Sr2Pd6Ge3 (P31m), K_Sr defect, on 1 of 6 sublattice sites; DFT-r2SCAN; unit-cell edge length a: 7.563 angstrom; c: 4.321 angstrom; mean dopant-site bond length (CN = 15): 3.295 angstrom; relative change in volume per atom: -0.071 %
benitoite-type BaSi4O9, Re_Si defect (4-fold site), on 1 of 8 sublattice sites; MS1 (remark: doubtful: it includes the strain energy of another functional's geometry); substitutional energy: 7.44 eV
(0 1 0)-oriented Zr2Pt2Ga surface (C2/c), slab thickness = 8.4 Å; DFT-PBEsol; near-Fermi-level density of states (DOS, window half-width ≈ 0.2 eV): 0.843 states/eV per atom
(0 0 1)-oriented Rb2CuCl2Br2 surface (Cmce), slab thickness = 3.6 Å; DFT-PBEsol; VBM depth below vacuum: 5.57 eV
(0 1 0)-oriented SrBiF5 surface (C2/c), slab thickness = 8.0 Å; DFT-PBEsol; calculated band gap: 4.44 eV
Sc2Ti2Sn2O (I4/mmm), Cl_O defect, on 1 of 5 sublattice sites; DFT-PBEsol; near-Fermi-level density of states (DOS, window half-width ≈ 0.4 eV): 0.840 states/eV per atom
WGe2 (P6_222); DFT-r2SCAN; elastic constant C33: 377.8 GPa; elastic constant C44: 104.8 GPa; Poisson's ratio (Voigt–Reuss–Hill average): 0.259; longitudinal sound speed in the polycrystalline material: 5.259 km s⁻¹; transverse acoustic velocity v_T in polycrystalline form: 2.998 km s⁻¹; θ_D from the mean sound velocity: 401.6 K
YPt2Ga, (10-10)-oriented slab, film thickness ~11 Å, plane indexed on the ordered lattice; rev-vdW-DF2; work function Φ: 3.95 eV
Hg5SeTe4 (Cm), Cd_Hg defect (site 5 of 5), on 1 of 15 sublattice sites; BEEF-vdW; calculated ε(lowest unoccupied) − ε(highest occupied): 0.000 eV
(1 1 0)-oriented InGaNAs surface (Pmc2_1), slab thickness = 6.6 Å; HISS+SOC; CBM depth below vacuum: 3.95 eV
Nb2V3Al (R-3m); DFT-PBEsol; V/N: 14.9 Å³/atom
(0 1 0)-oriented Ni2CuAl4 surface (Amm2), slab thickness = 4.1 Å; DFT-PBEsol; work function Φ: 4.39 eV
(11-20)-oriented Rb4PtAs2 surface (R-3m), slab thickness = 8.7 Å; DFT-r2SCAN; near-Fermi-level density of states (DOS, window half-width ≈ 0.2 eV): 0.997 states/eV per atom
GaAlSb2 (I-42d), (110) surface, 17.4 Å film; DFT-r2SCAN; VBM depth below vacuum: 4.87 eV
Sr3Y2Pt4 (C2/m); DFT-PBEsol; calculated band gap: 0.00 eV
Ti3MnRh2 (P4/mmm), neutral Ti-on-Mn antisite, 24-atom cell, from the pure elements; DFT-HSE06 (remark: doubtful: it includes the strain energy of another functional's geometry); defect formation enthalpy ΔH_f: 0.35 eV